Computed values

We ran HISS on O substituting for C adjacent to a missing C atom in 4H-SiC (#186) (hk configuration on C sites, total magnetic moment 0 μ_B for q = +2 and 1 μ_B for q = +1) (remark: this method missed its lab check) and found that its transition level above valence band (+2/+1) is 1.59 eV and its transition level below conduction band (+2/+1) is 2.09 eV.

We ran rev-vdW-DF2 on the band of the antisymmetric deformation of CH3 bonded to Al and Ru (the higher in wavenumber of 2 such; one mode per cell) at the reacting site after the step AlMe3 → AlMe2* + Me* on Ru(0001) with 0.25 ML of O in hcp hollows, (2×2) (in-plane cell area of 1.0 nm²) (remark: such values missed their lab check in r2SCAN+rVV10; the product may have lower forms) and found that its harmonic wavenumber is 1360 cm-1.

We ran rev-vdW-DF2 on Ni(CO)4 on the Al-terminated (100) surface of NiAl (remark: this method missed its lab check on binding energies; some starts fell apart, so it may be short-lived) and found that its harmonic free energy of adsorption at 10 Pa (200 °C) is -0.70 eV, its harmonic free energy of adsorption at 10 Pa (300 °C) is -0.40 eV and its harmonic free energy of adsorption at 10 Pa (400 °C) is -0.10 eV.

We ran HSE06 ΔSCF on an O atom (bonded to 1 C at 1.45 Å and 1 Si at 1.64 Å with an angle of 124°; 3.1 Å from the defect's centre; 1.1 Å into the amorphous SiO2 from the interface) at interstitial H (charge 0; spin moment 1 μB; 0.1 Å into the 4H-SiC from the interface) in a stack of 4H-SiC(1-100)/SiO2 interface structure (remark: atoms' shifts narrowly missed their lab check; one small model of the interface; the mean of any spin-split line) and found that its core-level O 1s binding-energy shift (relative to the same atom without the defect) is 0.09 eV.

When the reaction Ni(CH2CHCH2)(Cp)* → Ni(Cp)* + CH2CHCH2* on Ni/Si-terminated NiSi(111) precovered with 2.6 Si per nm² (1.16 nm² cell) is calculated with optB88-vdW//rev-vdW-DF2 (remark: the same calculation in rev-vdW-DF2 missed its lab check on clean surfaces' barriers), the activation barrier from the adsorbed reactant is 0.47 eV.

We ran HSE06 on B on O's site in rutile GeO2 (P42/mnm) (remark: the host's gap may be too narrow) and found that its transition level above valence band (+3/+1) is 3.01 eV and its transition level below conduction band (+3/+1) is 0.77 eV.

When the aqueous reaction H2O2 + In(OH)2(NHInCl2(H2O))(H2O) → InCl2(OOH)(H2O) + In(OH)2(NH2)(H2O) (undissociated molecules at 1 mol/L in pure water, no explicit solvent) is calculated with ωB97M-V/SMD//B3LYP-D4 (remark: checked against only a few measurements), the Gibbs energy of reaction at 25 °C is 18.2 kJ/mol and the electronic energy of reaction is 38.2 kJ/mol.

We ran harmonic transition-state theory on RPBE//rev-vdW-DF2 on the loss of one H atom from adsorbed CH3OH to the Mo(110) surface, leaving CH3O* and H*, at a CH2CHCHCH2 precoverage of 1.8 per nm² (in-plane cell area 1.12 nm²) (remark: the layer has a lower arrangement that the search missed; any barrier to entering the layer is left out) and found that its log10 of the reaction probability per collision from the gas (300 °C, if the layer doesn't block it) is -4.5.

When He interstitial at the 30° Shockley partial dislocation in C (#227) (Burgers vector 1/6⟨112⟩, line along ⟨110⟩, glide plane (111), core structure: glide set, with its core atoms paired along the line, one defect per 10.1 Å of line) is calculated with r2SCAN (remark: this method missed its lab check in Si), the binding energy to the dislocation (positive if they attract, Fermi level 0.07 eV above the valence band) is 3.46 eV and the binding energy to the dislocation (positive if they attract, Fermi level 4.16 eV above the valence band) is 3.46 eV.

When a Zn atom (bonded to 4 O at 1.92 to 2.06 Å) in a-In–Ga–Zn–O with cation ratio In:Ga:Zn = 2:1:3 (melt-quench model no. 4, without defects) is calculated with r2SCAN with semicore states (remark: such values missed their lab check; a learned potential made the glass), the quadrupole coupling C_Q of ⁶⁷Zn is 13.6 MHz.

When a Cl atom (bonded to Al of the surface) of reacted ZrCl4 (split into Cl3Zr (on Al and O) and Cl (on Al)) on bare amorphous Al2O3 (coverage 0.90 per nm²) is calculated with HSE06 ΔSCF on r2SCAN+rVV10 geometries (remark: its lab check passed, but had no case like this; one small patch, and a learned potential made the glass; other products may be lower), the core-level Cl 2p3/2 binding energy (from the vacuum level of the adsorbate-free surface, calibrated to one measured line) is 204.23 eV.

When the reaction AsH3(g) + CH3* → AsH2* + CH4(g) (exchange with a surface group; the molecule's H atom bonds to the surface group's C atom, and the rest of the molecule stays on the surface) at a surface In atom on otherwise unpassivated InAs(110) surface (with an H-terminated As neighbour, 1.57 nm² supercell) is calculated with ωB97M-V//r2SCAN+rVV10 (remark: not checked against measurements), the adsorption energy before reaction (negative if bound) is -0.68 eV, the reaction energy (from the separated reactants to the separated products) is -1.10 eV, the reaction energy (from the separated reactants to the adsorbed products, before desorption) is -1.38 eV and the desorption energy of the gaseous product is 0.29 eV.

We ran B3LYP-D4/C-PCM on the attack of HF on Si(OH)3-OAl(OH)2(H2O) (a cluster representing aluminum silicate) that breaks the Si–O bond in water (explicit solvation by 3 further H2O, 1 mol dm⁻³ etchant, by an associative mechanism) (remark: this method missed its lab check; the metal has fewer neighbors than in many solids, so may react far more easily than its film; the metal may hold too few waters; forms with a further bridge, which can be much lower, were left out) and found that its Gibbs energy rise at 25 °C (between the two points that set ωB97M-V's barrier) is 64.3 kJ/mol.

We ran r2SCAN on AlAs (#216) (compressed along the [111] axis, cell otherwise free to relax) (remark: not checked against measurements; in r2SCAN an instability sets in before the peak) and found that its ideal compressive strength (first peak of the true stress) is 26.4 GPa, its engineering compressive strain at the peak stress is 24 % and its ratio of the ideal strength to the Young's modulus is 0.189.

When a Si atom (in Cl2HSi; bonded to H and 2 Cl, and to N of the surface) of reacted SiHCl3 (split into Cl2HSi (on Al and N) and Cl (on Al)) on clean AlN(10-10) surface (at a coverage of 1.08/nm²) is calculated with PBEsol ΔSCF on r2SCAN+rVV10 geometries (remark: its lab check passed, but had no case like this; other products may be lower), the core-level Si 2p3/2 binding energy (from the vacuum level of the adsorbate-free surface, calibrated to one measured line) is 107.41 eV.

We ran binary-encounter-Bethe (BEB) theory on G0W0 levels//ωB97X-D3(BJ) on gaseous TiH3Cl (name: chlorotrihydridotitanium) (remark: not checked against measurements) and found that its electron-impact ionization rate coefficient (Maxwellian electrons, kT = 2 eV) is 1.7e-16 m³/s, its electron-impact ionization rate coefficient (Maxwellian electrons, kT = 3 eV) is 1.7e-15 m³/s, its electron-impact ionization rate coefficient (Maxwellian electrons, kT = 5 eV) is 1.2e-14 m³/s and its electron-impact ionization rate coefficient (Maxwellian electrons, kT = 10 eV) is 6.2e-14 m³/s.

When one impact of a neutral 50 eV Ar atom on Ge(100)-(2×1) surface with all dimers doubly occupied by Cl (one per dimer atom) (impinging along the normal 0.1 Å from the centre of the widest gap in the top atoms, path 0.09 Å from Ge at depth 2.6 Å and 1.91 Å from Ge at depth 4.0 Å below the top, 0 K substrate) is calculated with r2SCAN molecular dynamics (remark: the slab is thin for this impact; one trajectory, not a mean), the greatest depth of the Ar (below the host's highest atom, negative above it) is 1.41 Å.

We ran HSE06 on polar orthorhombic HfO2 whose cation sites are 3.12% La and 3.12% Y, with 1.56% of the O sites vacant to compensate (cell and ions relaxed to zero stress, single Hf30LaYO63 SQS cell, single-domain state, 1 along the long axis, 3 along P measured from the fluorite phase) (remark: not checked against measurements) and found that its elastic constant C11 is 359 GPa, its elastic constant C22 is 390 GPa, its elastic constant C33 is 390 GPa, its elastic constant C23 is 124 GPa, its elastic constant C13 is 103 GPa and its elastic constant C12 is 136 GPa.

We ran BEEF-vdW on rev-vdW-DF2 geometries on an ordered monolayer of the carboxylic acid C13H10O2 (R-COOH → RCOO* + ½ H2, R = biphenyl-4-yl) on unmodified tantalum (110) (remark: not checked against measurements; a small difference, which magnifies errors; at one density or more, a carboxylate has bent over, and binds through its carbon too) and found that its reaction energy per added molecule (on going from 3.72 to 4.35 per nm², negative if favourable) is -2.3 eV and its reaction energy per added molecule (on going from 4.35 to 5.21 per nm², negative if favourable) is 1.9 eV.

When Mn at the coincidence boundary between Cu (111) and Mo (110) (most compressed Cu site, 1.11 nm² per solute atom, 10:8 surface-cell supercell match, 5.3° in-plane twist, strain of 0.3% and -1.7% applied to Mo) is calculated with r2SCAN (remark: not checked against measurements; an idealized interface, with no sites tried inside the Mo), the segregation energy from a substitutional site in bulk Cu (negative if bound) is 0.00 eV.

We ran HSE06 ΔSCF on r2SCAN geometries on an In atom (with a share of the trapped electrons; neighbours O at 2.07, 2.18, 2.23 and 2.50 Å; nearest metal Ga at 2.60 Å; 3.67 Å from the defect) at interstitial H (charge -1; as a hydroxyl; nearest metals Ga at 2.6 Å, In at 2.7 Å, Ga at 2.8 Å, Ga at 2.9 Å and Ga at 3.2 Å) in amorphous indium gallium oxide with an atomic In:Ga ratio of 1:5 (remark: not checked against measurements; a learned potential made the glass; metals trap two of the electrons, and in HSE06 such forms are almost never as stable as charge +1; includes a lasting rearrangement of the glass; without the cell's charged background, about 0.2 eV higher per unit of positive charge) and found that its core-level In 3d binding-energy shift (relative to its element's mean in the defect-free film) is -0.40 eV.

When Ge-Ge bond cleavage in GeH2(GeH3)-GeH3 (a cluster model of germanium) by OH⁻ in aqueous solution (no further explicit waters, etchant at 1 mol/L, an alternative to the lowest path found, direct path with no adduct) is calculated with ωB97M-V/C-PCM//B3LYP-D4 (remark: this method missed its lab check; with so few waters the barrier may be far off; ωB97M-V's barriers for Ge and SiGe are far above those from measured etch rates), the Gibbs energy barrier at 25 °C (largest rise from the reactants or any minimum reached first) is 50.7 kJ/mol.

When an ordered monolayer of the thiol C6H5F9S (R-SH → RS* + H*, R = 1H,1H,2H,2H-perfluorohexyl, H* on a surface anion) on bare (101)-oriented anatase TiO2 substrate (3.45 molecules/nm², 2 per cell) is calculated with rev-vdW-DF2 (remark: not checked against measurements; protons moved, so the layer isn't quite the equation's product), the reaction energy per molecule (from the uncoated surface and the gas, negative if favourable) is -1.21 eV and the reaction energy per area (from the uncoated surface and the gas, negative if favourable) is -4.2 eV/nm².

When the reaction Si-Si + CH3OH → Si-OCH3 + H-Si of one molecule with one Si-Si bond in hydrogenated amorphous silicon, with 10% H (modelled as H12Si108) (at one 2.36 Å bond picked as typical, with the attacked Si bonded to 4 Si, and the leaving Si to 4 Si at angles of 88°, 102° and 111° to the bond) is calculated with transition-state theory on r2SCAN+rVV10 (remark: not checked against measurements; a learned potential made the glass; some cells of the glass have a lower form; may be several orders of magnitude too high; the highest of 3 saddles; no tunnelling or back reaction), the log10 of the rate per bond in s⁻¹ (in equilibrium with the gas at 1 bar, 25 °C) is -44.9.